DFT results

We ran vdW-DF-cx on MoSi2-type Au2Al in I4/mmm, #139 and found that its formation energy is -0.34 eV/atom. As measured, Au2Al (γ) has a formation enthalpy of -104.7 kJ/mol, or -0.3617 eV/atom.
We ran mBEEF on AlYAg2 in Fm-3m (remark: doubtful: it includes the strain energy of another functional's geometry) and found that its formation energy is -0.43 eV/atom.
We ran r²SCAN on FePtNi2 in I-4m2, #119 and found that its formation energy is -0.21 eV/atom.
When NbZn2Tl in P4/mmm, #123 is calculated with SevenNet-l3i5 (machine-learned potential), the formation energy is 0.10 eV/atom.
We ran PBEsol on Sc4CuAuZnAl in R-3m, #166 (2/2 SL) and found that its formation energy is -0.47 eV/atom.
When MgZn3Hg2TeSSe4 in Cm (2 + 2 superlattice) is calculated with r²SCAN, the formation energy is -0.69 eV/atom.
We ran r²SCAN-L on Cr4In in I4/m, #87 (remark: not the ground state; doubtful) and found that its formation energy is 0.33 eV/atom.
We ran MACE-MPA-0 (machine-learned potential) on MnFeNi4GaSi in P4/mmm, #123 (3/3 SL) and found that its formation energy is -0.31 eV/atom.